Simulation summary

According to DFT (LDA), orthorhombic Ir₅Cr (space group Cmmm) has a DOS within ~0.2 eV of EF of 0.846 states/eV per atom, a spin polarisation of the electronic states near the Fermi level of 16.85 % and a maximum site-projected spin moment of 1.007 μ_B. At the DFT-HSE06 level, monoclinic Sn₅Ge₄C₃ (space group Cm) shows an E_f of 0.56 eV atom⁻¹. At the DFT-r2SCAN level, monoclinic Cu₂TlCsBr₂Cl₂ (space group C2) shows a volume per atom of 32.9 Å3/atom. At the DFT-r2SCAN level, orthorhombic ZnInPt₂ (space group Pmmm) shows a dimensionless electron–phonon coupling λel-ph of 0.251 and a conduction-electron mean free path at 300 K of 24.87 nm.